Calculated properties

With r2SCAN+rVV10, we obtain for the etch step (*NH)(*O)SiF2 + HF(g) + H2O(g) → (*NH)SiF3 + *OH + H2O(g) (HF breaking the Si-O back bond, with H2O as the proton's relay; once the site has reacted with 1 HF) on amorphous Si₂N₂O surface with 1.7 NH₂/nm², 3.4 OH/nm² and 3.4 NH/nm² (at the Si that starts bonded to F at 1.58, F at 1.60, O at 1.62 and N at 1.68 Å, whose 1.62 Å bond breaks, 1.18 nm² cell) (remark: one patch of a glass that a learned potential made; one site of one small amorphous model; the saddle covers only a later part of the step; the surface is metastable, as it has a lower form) an outward dipole moment of the cell at the TS relative to the unreacted surface of -0.53 e Å, a TS Hirshfeld charge (reacting Si atom) of 0.49 e and a TS Hirshfeld charge (reacting F atom) of -0.16 e.
Calculations on the etch step (*Ge)3GeH + Br2(g) → (*Ge)3GeBr + HBr(g) (Br2 replacing H) on H-covered Ge(111) with one adatom bound to each topmost Ge (1.25 nm² cell) with r2SCAN+rVV10 yield a change in supercell dipole along the outward surface normal, from the pre-reaction surface to the post-reaction surface free of gaseous products of -0.21 e Å.
With r2SCAN+rVV10, we obtain for the etch step (*Ge)GeCl3 + *Si-Cl → *Ge-*Si + GeCl4(g), where the two that stay were already bonded before the step (GeCl4 leaving, with a neighbour's Cl; once the site has reacted with 2 HCl) on Cl-terminated Si₀.₅Ge₀.₅(100)-(2×1) with one Cl per dimer atom (at the Ge that starts bonded to Cl at 2.15, Cl at 2.15, Cl at 2.16 and Ge at 2.49 Å, whose 2.49 Å bond breaks, 1.22 nm² cell) (remark: includes the strain of a crowded layer; may include the relief of strain in an etched pit; one random arrangement of the alloy) a change in supercell dipole along the outward surface normal, from the pre-reaction surface to the post-reaction surface free of gaseous products of 0.17 e Å.
With r2SCAN+rVV10, we obtain for the etch step (*Si)(*SiH)2SiBr + HBr(g) → (*SiH)2SiBr2 + *SiH (HBr breaking the Si-Si back bond) on H-covered Si(110) with one adatom bound to each topmost Si (1.25 nm² cell) an outward dipole moment of the cell at the TS relative to the unreacted surface of -0.03 e Å, a TS Hirshfeld charge (reacting Br atom) of 0.19 e, a TS Hirshfeld charge (reacting H atom) of 0.05 e and a shift in the cell's outward dipole moment in the adsorbed-product state, referenced to the surface before the step of -0.12 e Å.
With r2SCAN+rVV10, we obtain for the reaction H2(g) + Cl* → H* + HCl(g) (exchange with a surface group; the molecule's H atom bonds to the surface group's Cl atom, and the rest of the molecule stays on the surface) at a surface Ga atom on otherwise pristine GaP(110) surface (a neighbouring P bears H, 1.25 nm² cell) (remark: the saddle covers only part of the step) an outward dipole moment of the cell at the transition state relative to the unreacted surface of 0.10 e Å.
With r2SCAN+rVV10, we obtain for the etch step *In + *OH + HF(g) + HF(g) → *In-F + HF(g) + H2O(g) (HF turning OH into H2O, with a second HF as the proton's relay) on hydroxylated bixbyite In₂O₃(111) with 3.4 OH per nm² in bridging sites (1.78 nm² cell) a change in supercell dipole along the outward surface normal, from the pre-reaction surface to the post-reaction surface free of gaseous products of -0.24 e Å.
Calculations on the reaction Si-H* + SiH3(NiPr2) → Si-SiH3* + HNiPr2 (ligand exchange on a hydrogen-ended surface) on 4H-SiC(0001), with one H on each top Si atom (0.98 nm² cell) with r2SCAN+rVV10 (remark: on the hexagonally stacked one of this polytype's two terraces) yield a Δμ_⊥ per cell after the step vs. the surface before it (positive outward, any gas product removed) of 0.00 e Å.
With r2SCAN+rVV10, we obtain for the etch step Cl2(g) → Cl (held as an anion, near the surface but with no covalent bond to it) + Cl (on 1 Se) (Cl2 breaking its Cl-Cl bond) on monolayer WSe2 (1.51 nm² cell) an outward dipole moment of the cell at the TS relative to the unreacted surface of -0.88 e Å and a shift in the cell's outward dipole moment in the adsorbed-product state, referenced to the surface before the step of -0.79 e Å.